amorphous In-Ga mixed oxide with a molar In-to-Ga ratio of 1:1, O atom (bonded to 3 Ga; 3.22 Å from the defect) at an O vacancy (charge +2; the missing O was bonded to 2 In and 1 Ga; nearest metals In at 2.1 Å, In at 2.7 Å, Ga at 3.0 Å, Ga at 3.1 Å and Ga at 3.2 Å) | r²SCAN (remark: not checked against measurements; a learned potential made the glass; includes a lasting rearrangement of the glass; without the cell's charged background, about 0.2 eV higher per unit of positive charge; with the core hole its sign may differ) | initial-state O 1s core-level shift (CLS) from the mean O binding energy in the defect-free film: 0.30 eV | ΔEB(O 1s, initial state) with respect to the same site in the defect-free cell: -0.04 eV